orthorhombic Ca₄FeVO₈ (Cmmm); DFT (r2SCAN); magnetic moment: 0.00 μ_B/atom
trigonal NaLiFe₄O₆ (P-3m1); DFT-LDA; magnetic moment: 1.49 μ_B/atom
rhombohedral CaCr₂B₂O₇ (R-3c); DFT (r2SCAN); magnetic moment: 0.00 μ_B/atom
rhombohedral SbFeO₃ (R3m), uniaxially strained by +4.5% along [1-100], zero transverse strain; DFT-LDA; magnetic moment: 0.51 μ_B/atom
KMn7O12 (Im-3); DFT (r2SCAN); magnetic moment: 1.30 μ_B/atom
orthorhombic FePtNi₂ (Pmma), biaxially strained by -1.5% in the (100) plane; DFT (PBEsol); magnetic moment: 1.17 μ_B/atom
vanadium(IV) oxide(B) (C2/m), biaxially strained by +2% in the (100) plane; DFT (PBE); magnetic moment: 0.33 μ_B/atom
orthorhombic RhCo₂Ni (Pmm2), +2.4% strain applied along the [010] axis; DFT (PBEsol); magnetic moment: 1.21 μ_B/atom
RhCo11 (Pmm2); DFT-LDA; magnetic moment: 1.46 μ_B/atom
ScFeCl6, sheet, +2% biaxial strain in its plane; DFT (PBE); magnetic moment: 0.62 μ_B/atom
monoclinic CuZn₅O₆ (Cm); DFT (PBE); magnetic moment: 0.08 μ_B/atom
Fe2PdZn (Pmm2); DFT (PBE); magnetic moment: 0.00 μ_B/atom